Relaxed structures from a DFT study of interstitial H in amorphous In-W oxide (In:W = 14:1)

They can include metastable forms and reference structures, such as a clean host or a free molecule. Learned potentials proposed many of the starting structures, and made any amorphous part.

A periodic cell (HIn56O96W4, charge -1), relaxed in HSE06:
157
Lattice="12.7012 0 0 0 12.7012 0 0 0 12.7012" pbc="T T T"
O 5.763 11.065 0.225
In 4.205 7.343 0.39
O 7.82 7.511 0.416
O 1.399 2.416 0.546
O 2.276 11.964 0.476
O 7.153 3.142 0.663
O 8.805 10.426 0.664
In 6.306 0.335 0.803
O 2.956 9.001 0.814
In 3.117 1.207 0.919
O 0.596 6.682 1.051
In 5.466 4.334 1.228
In 3.886 10.764 1.154
In 10.489 9.191 1.298
O 0.03 9.376 1.31
In 12.152 1.913 1.374
In 1.974 4.528 1.411
In 11.459 5.588 1.395
In 0.448 11.416 1.493
O 3.832 3.211 1.824
O 9.567 4.81 1.764
O 3.656 5.952 1.819
O 5.517 8.701 1.753
In 8.814 2.898 1.895
O 12.502 3.884 2.216
In 8.36 6.434 2.159
O 4.497 12.493 2.195
O 10.403 7.388 2.34
O 7.597 0.702 2.438
In 8.817 11.716 2.397
O 10.268 1.572 2.525
O 12.697 0.377 2.6
O 6.557 5.457 2.558
O 10.711 10.816 2.554
In 0.584 7.835 2.72
O 7.1 10.585 3.062
O 2.504 1.576 3.152
O 7.615 7.992 3.415
W 6.141 9.091 3.382
O 1.682 11.071 3.365
O 1.983 4.265 3.55
O 12.457 5.995 3.646
O 8.011 3.309 3.79
O 2.26 7.93 3.817
W 3.562 2.857 3.902
O 5.062 1.845 3.987
In 3.58 6.415 4.001
O 4.49 4.518 4.119
O 4.749 10.238 4.15
In 1.208 0.228 4.313
W 0.059 4.078 4.263
In 4.615 12.308 4.296
In 10.789 1.089 4.449
O 12.386 8.848 4.368
O 0.053 2.26 4.478
In 6.518 4.719 4.512
In 10.82 6.955 4.478
O 5.142 7.793 4.452
O 9.302 11.889 4.547
In 7.301 1.536 4.621
O 8.891 5.89 4.583
In 10.982 10.4 4.576
O 11.011 4.118 4.652
In 1.64 9.665 4.85
O 11.992 12.255 5.15
O 9.81 8.691 5.276
O 2.961 0.019 5.485
O 6.922 9.347 5.497
O 6.469 12.543 5.521
O 3.009 2.793 5.609
In 9.152 4.015 5.582
In 8 7.525 5.591
O 9.32 1.867 5.73
O 6.619 3.068 5.902
O 0.721 4.559 5.876
In 8.013 11.055 5.855
O 6.597 6.062 6.098
O 3.332 6.149 6.248
In 4.949 9.193 6.184
O 2.896 8.981 6.37
O 10.943 6.449 6.5
O 0.976 10.869 6.521
O 10.932 10.541 6.767
O 0.648 0.678 7.061
In 2.638 4.323 7.133
O 4.584 11.012 7.066
In 10.741 8.404 7.301
W 12.152 11.884 7.27
In 2.789 0.997 7.359
In 2.084 7.4 7.516
O 11.268 3.258 7.592
O 8.498 3.993 7.624
In 5.217 6.225 7.586
O 8.616 7.667 7.617
O 0.158 8.23 7.648
O 10.9 0.415 7.741
In 11.978 5.21 7.728
In 2.673 10.672 7.795
In 5.974 12.31 7.784
In 6.243 2.816 7.898
O 7.649 10.866 7.878
In 9.486 2.034 7.983
O 4.646 4.207 7.96
O 4.733 1.293 8.066
O 5.544 8.372 8.181
O 2.01 2.714 8.267
O 1.234 5.61 8.298
O 7.607 1.094 8.367
In 0.031 2.171 8.444
In 8.522 5.716 8.833
In 7.498 8.918 8.892
O 12.56 11.26 8.887
O 3.652 6.441 9.038
O 2.496 8.997 9.035
O 2.564 12.282 9.016
O 10.601 5.627 9.291
O 6.425 5.83 9.383
O 10.791 8.95 9.364
In 0.286 9.183 9.496
O 5.75 12.136 9.882
In 4.12 8.179 10.034
O 9.715 2.302 10.1
O 5.913 2.836 10.111
In 4.752 4.666 10.146
O 8.53 7.428 10.24
In 7.77 12.313 10.177
O 0.063 1.188 10.257
O 0.031 3.985 10.259
In 4.59 1.055 10.399
O 9.831 12.086 10.365
In 1.533 5.739 10.451
O 7.819 10.112 10.621
In 10.734 7.188 10.741
O 0.224 7.388 10.69
O 2.891 4.174 10.762
In 10.669 4.041 10.945
O 8.427 4.647 10.923
In 9.913 10.165 10.888
In 1.309 12.192 10.988
O 2.686 1.096 11.173
In 1.434 2.731 11.162
O 0.976 10.151 11.185
In 10.918 0.864 11.276
In 7.661 2.766 11.336
In 7.201 6.377 11.485
O 2.791 7.235 11.499
O 5.548 8.204 11.538
O 7.743 0.769 11.913
O 10.813 8.817 12.044
O 5.395 5.445 12.144
O 10.952 5.688 12.123
In 1.173 8.419 12.415
O 4.886 1.388 12.506
H 1.415 4.875 12.471
O 12.276 12.505 12.511
O 10.813 2.524 12.567
In 7.037 9.466 12.604

A periodic cell (HIn56O96W4, charge -1), relaxed in r2SCAN:
157
Lattice="12.7012 0 0 0 12.7012 0 0 0 12.7012" pbc="T T T"
O 10.636 2.621 0.013
O 12.074 12.652 0.005
O 5.612 11.13 0.343
In 4.284 7.331 0.427
O 1.398 2.619 0.505
O 8.149 7.707 0.538
O 8.777 10.612 0.522
O 2.086 12.002 0.639
O 7.037 3.042 0.697
In 6.234 0.402 0.792
O 3.075 9.032 0.838
In 3.082 1.254 0.898
O 0.733 6.175 1.001
In 10.018 8.972 1.249
In 12.15 1.806 1.339
O 0.152 9.171 1.287
In 5.45 4.312 1.364
In 11.429 5.409 1.407
In 1.981 4.489 1.46
In 3.767 10.833 1.5
O 5.713 8.574 1.638
In 0.234 11.267 1.652
In 8.794 2.74 1.808
O 9.53 4.679 1.801
O 3.619 5.902 1.838
O 3.815 3.153 1.898
O 4.428 0.021 2.197
O 12.427 3.705 2.298
In 8.403 6.341 2.276
In 8.955 11.883 2.287
O 7.516 0.727 2.446
O 10.153 1.242 2.429
O 10.478 7.275 2.373
O 10.763 10.634 2.391
O 6.513 5.542 2.616
In 0.584 7.624 2.6
O 12.636 0.341 2.717
O 7.265 10.562 2.946
O 2.442 1.587 3.227
W 6.213 9.12 3.269
O 1.702 11.011 3.332
O 7.692 7.994 3.414
O 1.957 4.226 3.629
O 12.48 5.913 3.63
O 4.71 10.352 3.63
O 7.968 3.305 3.698
O 2.25 7.874 3.711
W 3.515 2.844 3.994
In 3.591 6.4 4.029
O 5.04 1.86 4.153
O 4.486 4.484 4.155
W 0.046 3.995 4.302
O 5.073 7.933 4.326
O 12.404 8.735 4.327
In 4.698 12.322 4.294
In 1.258 0.163 4.374
In 10.832 0.963 4.399
In 6.521 4.769 4.546
In 10.872 6.932 4.507
In 11.002 10.289 4.472
O 9.412 11.814 4.451
In 7.304 1.573 4.619
O 0 2.185 4.579
O 10.991 4.127 4.644
O 8.861 5.891 4.568
In 1.658 9.558 4.796
O 12.043 12.096 5.104
O 9.806 8.7 5.269
O 6.885 9.408 5.39
In 9.12 3.954 5.477
O 6.56 12.527 5.462
O 3.04 12.649 5.487
O 9.345 1.784 5.648
In 7.993 7.554 5.572
O 2.923 2.78 5.725
In 8.105 11.025 5.788
O 6.79 3.197 5.975
O 0.644 4.512 5.952
O 6.37 6.288 5.961
O 3.238 6.107 6.19
In 5.019 9.01 6.234
O 2.947 8.96 6.345
O 10.979 6.482 6.521
O 1.047 10.788 6.495
O 10.944 10.516 6.781
O 0.78 0.614 6.887
O 4.729 10.943 6.906
In 2.434 4.339 7.228
W 12.222 11.801 7.178
In 2.891 1.135 7.278
In 10.731 8.409 7.346
O 8.982 4.096 7.508
In 2.027 7.433 7.495
In 5.104 6.086 7.584
O 8.632 7.711 7.592
O 11.021 0.426 7.672
O 11.405 3.14 7.713
In 11.86 5.12 7.746
O 0.154 8.311 7.673
In 2.813 10.768 7.732
In 6.041 12.351 7.674
O 7.723 10.894 7.819
O 4.872 1.372 7.87
In 9.541 2.073 7.958
In 6.215 3.009 7.991
O 4.314 4.161 8.125
O 5.608 8.275 8.219
O 7.656 1.185 8.386
In 0.032 1.838 8.409
O 1.087 5.623 8.357
O 1.931 2.68 8.513
O 6.633 5.034 8.62
In 8.552 5.725 8.784
O 0.01 11.349 8.848
O 3.431 6.613 8.866
In 7.533 8.977 8.899
O 2.869 12.459 8.903
O 2.54 9.204 9.104
O 10.602 5.698 9.373
O 10.771 9.036 9.407
In 0.329 9.308 9.492
O 5.773 12.111 9.775
In 4.181 8.175 10.007
O 9.653 2.437 10.13
In 7.783 12.398 10.108
O 5.732 2.797 10.19
H 5.436 6.324 10.188
O 8.388 7.407 10.196
In 4.427 0.892 10.286
In 4.714 4.677 10.296
O 9.872 12.174 10.268
O 12.63 1.25 10.393
In 1.488 5.876 10.467
O 7.829 10.198 10.604
O 0.023 4.264 10.699
In 10.764 7.306 10.769
O 0.248 7.547 10.759
In 1.447 2.808 11.005
In 10.578 4.162 11.042
O 8.302 4.714 10.997
In 9.917 10.302 10.985
O 2.554 1.084 11.231
O 2.842 4.393 11.17
In 7.53 2.804 11.335
O 0.82 10.295 11.256
In 1.095 12.302 11.332
In 10.705 0.996 11.356
O 2.846 7.297 11.51
O 5.647 8.265 11.563
In 7.287 6.496 11.703
O 7.803 0.794 11.912
O 10.827 8.918 12.099
O 10.715 5.854 12.228
O 4.806 1.341 12.383
O 5.519 5.557 12.413
In 1.343 8.596 12.37
In 6.943 9.646 12.578

A periodic cell (HIn56O96W4, charge -1), relaxed in HSE06:
157
Lattice="12.7012 0 0 0 12.7012 0 0 0 12.7012" pbc="T T T"
O 10.648 2.602 0.021
O 12.064 12.657 0.037
O 5.617 11.141 0.304
In 4.284 7.321 0.421
O 8.127 7.674 0.523
O 8.727 10.582 0.546
O 1.41 2.62 0.554
O 7.035 3.054 0.686
O 2.093 11.997 0.691
In 6.244 0.4 0.771
O 3.115 9.046 0.804
In 3.073 1.253 0.97
O 0.705 6.154 1.035
In 9.967 8.966 1.247
O 0.193 9.169 1.287
In 12.119 1.8 1.381
In 5.458 4.316 1.365
In 11.406 5.399 1.43
In 1.97 4.505 1.495
In 3.813 10.835 1.47
O 5.729 8.594 1.621
In 0.239 11.245 1.705
In 8.775 2.731 1.825
O 9.509 4.673 1.806
O 3.593 5.927 1.846
O 3.823 3.18 1.912
O 4.443 0.022 2.195
O 12.4 3.697 2.317
In 8.389 6.338 2.266
In 8.941 11.856 2.308
O 7.541 0.711 2.384
O 10.441 7.284 2.373
O 10.739 10.613 2.398
O 10.158 1.264 2.472
O 6.52 5.523 2.62
In 0.553 7.615 2.607
O 12.652 0.332 2.719
O 7.277 10.536 3.002
O 2.456 1.6 3.232
W 6.197 9.111 3.263
O 7.648 7.964 3.417
O 1.643 10.99 3.386
O 1.938 4.226 3.627
O 12.425 5.905 3.623
O 4.715 10.37 3.566
O 7.943 3.287 3.692
O 2.194 7.848 3.743
W 3.518 2.863 3.988
In 3.564 6.407 4.035
O 5.039 1.896 4.157
O 4.475 4.506 4.158
W 0.02 3.988 4.309
O 5.027 7.959 4.294
O 12.374 8.736 4.324
In 4.692 12.324 4.275
In 1.252 0.158 4.377
In 10.812 0.966 4.433
In 10.852 6.949 4.513
In 10.993 10.296 4.485
O 9.411 11.805 4.465
O 12.689 2.187 4.58
In 6.506 4.809 4.551
O 8.849 5.896 4.588
In 7.278 1.609 4.666
O 10.982 4.113 4.672
In 1.624 9.533 4.826
O 12.034 12.111 5.12
O 9.792 8.709 5.272
O 6.851 9.38 5.385
O 6.559 12.526 5.394
O 3.044 12.673 5.448
In 9.095 3.956 5.471
In 7.992 7.559 5.581
O 9.339 1.796 5.668
O 2.918 2.814 5.698
In 8.045 11.012 5.728
O 0.636 4.515 5.932
O 6.322 6.346 5.945
O 6.875 3.283 5.983
O 3.226 6.101 6.199
In 5.001 8.969 6.238
O 2.938 8.937 6.354
O 11.036 6.521 6.523
O 1.079 10.799 6.496
O 11.009 10.492 6.784
O 0.815 0.59 6.91
O 4.724 10.914 6.865
In 2.959 1.166 7.229
In 2.424 4.346 7.222
W 12.244 11.806 7.186
In 10.754 8.416 7.358
O 4.99 1.396 7.512
O 9.162 4.173 7.494
In 2.022 7.411 7.491
In 5.121 6.074 7.605
O 8.647 7.729 7.588
In 6.011 12.329 7.644
O 11.049 0.411 7.675
In 11.816 5.1 7.74
O 0.184 8.321 7.702
In 2.829 10.784 7.723
O 11.483 3.108 7.783
O 7.689 10.902 7.767
In 9.593 2.116 7.971
In 6.219 2.992 7.975
O 4.316 4.167 8.12
O 5.606 8.265 8.223
O 7.709 1.24 8.396
In 0.115 1.81 8.439
O 1.064 5.607 8.358
O 1.988 2.668 8.466
O 6.69 4.994 8.534
In 8.571 5.732 8.788
O 0.038 11.346 8.841
O 3.044 12.509 8.835
O 3.433 6.63 8.858
In 7.52 8.975 8.875
O 2.57 9.261 9.126
O 10.616 5.713 9.402
O 10.793 9.02 9.421
In 0.359 9.318 9.5
O 5.796 12.184 9.736
In 4.159 8.182 10.007
O 9.693 2.446 10.14
In 7.805 12.444 10.062
O 5.677 2.753 10.171
H 5.455 6.209 10.167
O 8.339 7.399 10.174
In 4.657 4.623 10.268
O 9.866 12.17 10.325
In 4.408 0.839 10.382
O 12.649 1.24 10.415
In 1.465 5.863 10.464
O 7.819 10.212 10.564
O 0.03 4.254 10.746
In 10.813 7.298 10.797
O 0.269 7.56 10.775
In 9.891 10.273 10.95
O 8.279 4.7 10.986
In 1.427 2.797 11.091
In 10.584 4.157 11.056
O 2.814 4.379 11.149
O 2.518 1.056 11.238
In 7.491 2.816 11.324
O 0.845 10.301 11.26
In 10.73 1.005 11.354
In 1.063 12.299 11.437
O 2.841 7.285 11.51
O 5.628 8.259 11.53
In 7.273 6.479 11.688
O 7.739 0.818 11.861
O 10.78 8.918 12.104
O 10.721 5.838 12.238
O 4.767 1.328 12.425
O 5.517 5.582 12.445
In 1.377 8.616 12.372
In 6.925 9.639 12.538

A periodic cell (HIn56O96W4, charge -1), relaxed in r2SCAN:
157
Lattice="12.7012 0 0 0 12.7012 0 0 0 12.7012" pbc="T T T"
In 7.14 9.536 0.007
O 5.724 11.065 0.094
In 4.296 7.364 0.278
O 1.401 2.633 0.444
O 3.292 9.297 0.392
O 8.885 10.615 0.542
O 8.225 7.646 0.557
O 2.094 12.022 0.567
O 7.079 3.181 0.71
In 6.227 0.284 0.837
In 3.036 1.231 0.864
O 0.692 6.076 1.088
In 12.15 1.795 1.301
In 5.429 4.391 1.292
In 10.094 8.928 1.255
O 0.333 9.2 1.252
In 11.419 5.287 1.365
In 0.163 11.318 1.378
In 2.021 4.481 1.456
O 5.624 8.552 1.735
O 9.517 4.637 1.791
O 3.714 5.934 1.772
In 3.408 10.8 1.77
O 3.815 3.19 1.855
In 8.707 2.739 1.959
O 4.493 12.518 2.227
O 12.447 3.667 2.324
In 8.405 6.299 2.285
In 9.037 11.935 2.275
O 7.554 0.763 2.433
O 10.636 7.224 2.351
O 10.801 10.606 2.395
O 10.184 1.282 2.487
O 0.004 0.285 2.608
In 0.529 7.577 2.576
O 6.525 5.493 2.652
O 7.182 10.632 2.747
O 2.497 1.556 3.149
O 7.814 8.091 3.34
W 6.303 9.157 3.269
O 1.848 10.979 3.28
O 2.322 7.906 3.545
O 1.959 4.162 3.625
O 12.556 5.88 3.804
W 3.563 2.822 3.942
O 8.05 3.313 3.894
O 4.783 10.254 3.948
O 5.075 1.825 4.003
In 3.715 6.474 3.96
O 4.464 4.501 4.147
In 1.245 0.172 4.28
W 0.086 3.963 4.319
O 12.419 8.724 4.289
O 5.305 7.793 4.428
In 4.723 12.323 4.353
In 10.813 1.065 4.489
O 8.857 5.918 4.483
In 10.868 6.874 4.51
In 10.994 10.28 4.468
O 9.378 11.839 4.451
O 0.066 2.116 4.591
O 10.998 3.958 4.58
In 6.524 4.646 4.592
In 1.644 9.526 4.743
In 7.357 1.566 4.75
O 12.02 12.108 5.054
O 9.856 8.602 5.276
O 7.022 9.482 5.335
O 2.983 12.647 5.456
In 7.918 7.537 5.555
O 6.561 12.518 5.551
O 3.024 2.718 5.688
In 9.318 4.197 5.741
O 9.34 1.883 5.786
In 8.204 11.084 5.944
O 6.428 3 5.965
O 0.669 4.428 6.007
In 5.017 9.219 6.061
O 6.652 5.984 6.165
O 3.341 6.152 6.277
O 2.933 8.929 6.257
O 10.616 6.078 6.465
O 0.908 10.693 6.48
O 10.768 10.566 6.736
O 0.706 0.583 6.913
O 4.59 11.045 6.959
W 12.136 11.802 7.142
In 2.614 4.291 7.159
In 2.814 0.997 7.31
In 10.574 8.326 7.318
In 2.053 7.402 7.502
O 10.977 0.479 7.63
In 5.217 6.312 7.641
O 8.559 7.687 7.606
O 12.595 7.82 7.587
O 11.207 3.345 7.692
O 8.393 3.97 7.678
In 2.705 10.577 7.746
In 12.021 5.333 7.79
In 5.976 12.319 7.775
O 5.686 8.359 7.864
O 7.648 10.891 7.913
In 9.447 2.035 8.011
In 6.216 2.918 7.985
O 4.728 1.319 8.126
O 4.551 4.302 8.101
In 12.65 2.042 8.227
O 7.566 1.095 8.424
O 1.942 2.667 8.373
O 1.32 5.583 8.372
O 12.54 11.262 8.798
In 8.489 5.737 8.865
In 7.413 8.928 8.946
O 2.192 8.953 8.912
O 2.559 12.253 8.909
O 3.652 6.59 9.227
O 10.585 5.709 9.325
O 10.729 9.028 9.349
O 6.421 5.886 9.411
In 0.169 9.174 9.375
H 3.763 7.412 9.728
O 5.687 12.084 9.923
O 9.647 2.393 10.118
O 0.012 1.22 10.184
O 5.879 2.919 10.171
In 7.76 12.344 10.193
In 4.732 4.8 10.274
O 8.545 7.498 10.252
O 9.849 12.179 10.253
In 4.607 1.124 10.408
O 0.041 4.205 10.499
In 1.496 5.839 10.529
O 7.84 10.177 10.633
O 0.182 7.493 10.698
In 1.341 12.212 10.722
In 10.715 7.289 10.787
In 9.953 10.299 10.947
In 1.446 2.757 10.953
In 10.627 4.148 10.966
O 8.399 4.726 10.973
O 2.656 1.093 11.142
O 2.883 4.292 11.073
O 0.727 10.313 11.13
In 4.496 10.258 11.177
In 10.837 0.983 11.252
In 7.638 2.831 11.401
In 7.268 6.527 11.572
O 5.783 8.286 11.63
O 2.649 7.104 11.737
O 7.723 0.803 11.943
O 10.881 8.933 12.088
O 5.48 5.549 12.212
O 10.806 5.8 12.193
In 1.357 8.648 12.225
O 4.845 1.395 12.508
O 10.777 2.646 12.596
O 12.012 12.68 12.657

A periodic cell (HIn56O96W4, charge -1), relaxed in HSE06:
157
Lattice="12.7012 0 0 0 12.7012 0 0 0 12.7012" pbc="T T T"
O 5.725 11.058 0.063
O 11.846 12.67 0.055
In 4.291 7.367 0.273
O 1.431 2.618 0.469
O 3.275 9.258 0.474
O 8.851 10.572 0.524
O 8.22 7.615 0.574
O 2.093 12.03 0.59
O 7.077 3.198 0.714
In 6.228 0.262 0.774
In 3.034 1.215 0.907
O 0.675 6.04 1.11
In 10.044 8.903 1.249
O 0.351 9.219 1.233
In 12.102 1.774 1.345
In 5.427 4.398 1.295
In 0.153 11.325 1.321
In 11.4 5.251 1.373
In 2.013 4.469 1.482
O 5.644 8.568 1.739
O 9.502 4.605 1.815
O 3.717 5.935 1.759
In 3.385 10.804 1.774
O 3.826 3.204 1.879
In 8.657 2.714 2.007
O 4.494 12.503 2.217
O 7.601 0.718 2.277
O 12.434 3.647 2.329
In 8.404 6.276 2.293
O 10.633 7.218 2.343
In 9.037 11.904 2.276
O 10.739 10.57 2.408
O 10.19 1.315 2.55
In 0.492 7.572 2.542
O 0.051 0.253 2.587
O 6.537 5.463 2.659
O 7.225 10.592 2.782
O 2.522 1.561 3.166
W 6.305 9.146 3.277
O 1.901 10.965 3.324
O 7.785 8.042 3.37
O 1.947 4.147 3.622
O 2.254 7.84 3.567
O 12.515 5.85 3.791
W 3.577 2.829 3.944
O 7.991 3.276 3.922
In 3.705 6.475 3.938
O 5.082 1.842 4.024
O 4.832 10.27 3.961
O 4.455 4.518 4.147
In 1.249 0.153 4.271
W 0.082 3.955 4.322
O 12.394 8.731 4.254
In 4.714 12.334 4.325
O 5.257 7.808 4.404
In 10.804 1.105 4.529
O 8.879 5.906 4.499
In 10.875 6.891 4.506
In 10.979 10.293 4.473
O 9.361 11.836 4.474
O 0.081 2.112 4.575
O 11.002 3.901 4.605
In 6.513 4.664 4.602
In 1.621 9.488 4.725
In 7.347 1.624 4.922
O 11.995 12.139 5.049
O 9.869 8.595 5.291
O 7.017 9.45 5.341
O 3 12.686 5.442
O 6.537 12.545 5.545
In 7.947 7.534 5.567
O 3.043 2.757 5.681
O 9.341 1.912 5.829
In 9.363 4.249 5.779
In 8.133 11.091 5.902
O 6.397 3.072 6.029
O 0.672 4.433 5.985
O 6.635 6.024 6.14
In 5.01 9.197 6.055
O 2.924 8.917 6.231
O 3.341 6.16 6.31
O 0.92 10.727 6.411
O 10.652 6.075 6.46
O 10.832 10.546 6.729
O 0.705 0.591 6.909
O 4.597 11.02 6.945
W 12.149 11.815 7.123
In 2.615 4.311 7.165
In 2.826 1.034 7.273
In 10.592 8.337 7.327
In 2.057 7.408 7.514
O 10.985 0.464 7.629
In 5.227 6.308 7.647
O 8.587 7.689 7.613
O 12.6 7.836 7.592
O 11.248 3.339 7.724
O 8.44 4.007 7.68
In 2.688 10.578 7.667
In 12.025 5.331 7.802
O 5.71 8.349 7.848
In 5.942 12.312 7.782
O 7.629 10.908 7.876
In 9.466 2.064 8.03
In 6.19 2.92 8.03
O 4.732 1.324 8.117
O 4.543 4.315 8.124
In 12.675 2.03 8.249
O 1.946 2.674 8.328
O 7.576 1.123 8.395
O 1.312 5.597 8.379
O 12.593 11.26 8.758
O 2.589 12.254 8.81
In 8.505 5.739 8.899
In 7.426 8.931 8.917
O 2.174 8.988 8.871
O 3.665 6.613 9.227
O 10.603 5.712 9.342
O 6.43 5.868 9.404
O 10.738 9.032 9.363
In 0.168 9.177 9.379
H 3.771 7.43 9.73
O 5.711 12.137 9.905
O 9.688 2.393 10.117
In 7.777 12.362 10.145
O 0.04 1.192 10.196
O 5.867 2.936 10.187
In 4.721 4.822 10.277
O 8.548 7.492 10.259
O 9.847 12.165 10.287
In 4.629 1.147 10.425
O 0.067 4.191 10.521
In 1.486 5.842 10.543
O 7.825 10.179 10.587
In 1.413 12.193 10.567
O 0.191 7.511 10.708
In 10.731 7.285 10.804
In 1.454 2.749 11.011
In 10.655 4.139 10.971
O 2.874 4.299 11.047
O 8.406 4.725 10.977
In 9.915 10.28 10.959
O 2.664 1.083 11.074
In 4.454 10.306 11.138
O 0.748 10.351 11.115
In 10.858 0.976 11.248
In 7.627 2.859 11.417
In 7.265 6.527 11.577
O 2.642 7.115 11.737
O 5.804 8.231 11.66
O 7.668 0.836 11.86
O 10.85 8.926 12.096
O 5.483 5.529 12.208
O 10.822 5.783 12.197
In 1.395 8.693 12.21
O 4.811 1.383 12.522
O 10.839 2.646 12.57
In 7.111 9.524 12.686

A periodic cell (In56O96W4), relaxed in r2SCAN:
156
Lattice="12.7012 0 0 0 12.7012 0 0 0 12.7012" pbc="T T T"
O 3.401 9.516 0.002
In 7.217 9.459 0.044
O 5.901 11.062 0.067
In 4.338 7.358 0.204
O 1.338 2.648 0.453
O 8.198 7.586 0.541
O 8.956 10.558 0.489
O 2.036 12.034 0.56
O 7.014 3.064 0.667
In 6.208 0.311 0.82
In 2.979 1.232 0.809
O 0.648 5.999 1.101
In 10.109 8.844 1.228
O 0.535 9.204 1.243
In 12.119 1.757 1.284
In 5.436 4.387 1.268
In 2.103 4.515 1.348
In 11.39 5.224 1.317
In 0.096 11.284 1.276
O 9.469 4.594 1.723
O 3.761 5.929 1.744
O 5.55 8.537 1.691
In 3.308 10.789 1.694
O 3.821 3.148 1.773
In 8.696 2.69 1.889
In 9.039 11.863 2.24
O 4.505 12.428 2.181
In 8.41 6.24 2.319
O 10.614 7.155 2.337
O 10.833 10.533 2.341
O 7.542 0.698 2.412
O 10.148 1.208 2.435
O 12.267 3.59 2.359
In 0.559 7.525 2.538
O 12.682 0.208 2.561
O 6.533 5.433 2.659
O 7.228 10.52 2.682
O 2.498 1.48 3.089
W 6.276 9.095 3.244
O 7.769 7.997 3.333
O 1.943 10.927 3.329
O 1.926 4.067 3.525
O 2.354 7.894 3.492
O 8.011 3.267 3.829
O 12.579 5.827 3.786
O 5.055 1.788 3.949
W 3.519 2.78 3.89
In 3.699 6.445 3.985
O 4.838 10.206 3.961
O 4.425 4.459 4.093
In 1.236 0.119 4.236
O 12.438 8.677 4.229
W 0.052 3.919 4.286
In 4.682 12.271 4.31
In 10.796 0.993 4.44
O 5.299 7.75 4.407
In 11.012 10.227 4.426
O 9.39 11.764 4.401
O 0.012 2.053 4.525
O 8.908 5.854 4.532
In 10.902 6.835 4.508
In 7.295 1.487 4.631
In 6.452 4.614 4.602
O 11.002 3.986 4.733
In 1.647 9.441 4.768
O 12.02 12.064 5.02
O 9.865 8.593 5.237
O 7.034 9.421 5.312
O 2.979 12.639 5.445
O 6.556 12.452 5.505
O 3.025 2.692 5.64
In 9.16 3.995 5.627
In 7.95 7.487 5.561
O 9.283 1.767 5.731
O 6.486 2.934 5.933
In 8.216 11.017 5.902
O 0.717 4.301 5.967
In 5.035 9.167 6.062
O 6.638 5.955 6.175
O 3.365 6.162 6.245
O 2.951 8.91 6.298
O 0.935 10.728 6.432
O 10.826 6.284 6.513
O 10.797 10.54 6.725
O 0.709 0.591 6.88
O 4.598 11.015 6.916
In 2.623 4.329 7.131
W 12.141 11.797 7.098
In 2.817 1.024 7.265
In 10.702 8.31 7.291
O 0.111 8.128 7.545
O 10.959 0.448 7.573
O 8.394 3.893 7.646
O 8.628 7.647 7.587
O 11.168 3.27 7.664
In 5.179 6.297 7.684
In 2.206 7.442 7.699
In 2.7 10.629 7.685
In 5.99 12.261 7.708
In 12.012 5.195 7.76
O 5.724 8.336 7.866
O 7.648 10.857 7.89
In 9.427 1.951 7.988
In 6.215 2.877 7.962
O 4.589 4.22 8.018
O 4.749 1.237 8.121
In 12.674 2.046 8.183
O 1.968 2.676 8.347
O 1.256 5.596 8.282
O 7.517 0.991 8.477
In 8.506 5.705 8.793
O 12.588 11.329 8.778
In 7.479 8.861 8.911
O 2.591 12.286 8.921
O 2.358 9.127 9.067
O 3.557 6.419 9.205
O 10.579 5.659 9.284
O 10.769 9.006 9.342
In 0.237 9.249 9.341
O 6.453 5.839 9.399
O 5.483 11.838 9.953
O 12.637 1.268 10.147
O 9.601 2.357 10.077
O 5.812 2.872 10.148
In 4.687 4.807 10.216
O 8.583 7.459 10.242
O 9.816 12.123 10.239
In 7.705 12.23 10.182
In 4.488 1.073 10.322
O 0.044 4.249 10.427
In 1.656 5.873 10.42
O 0.273 7.5 10.603
O 7.846 10.117 10.609
In 1.205 12.267 10.628
In 10.81 7.255 10.719
In 10.624 4.12 10.924
O 8.407 4.651 10.943
In 9.987 10.25 10.945
In 1.384 2.799 10.973
O 2.555 1.102 11.127
O 0.653 10.372 11.147
In 10.764 0.964 11.217
O 2.894 4.27 11.179
In 4.763 10.261 11.225
In 7.594 2.775 11.331
In 7.344 6.431 11.528
O 5.763 8.385 11.54
O 7.665 0.749 11.869
O 2.57 7.022 11.949
In 1.368 8.669 12.124
O 10.942 8.876 12.083
O 5.522 5.587 12.188
O 10.786 5.785 12.151
O 4.77 1.234 12.412
O 10.734 2.622 12.569
O 11.98 12.675 12.593
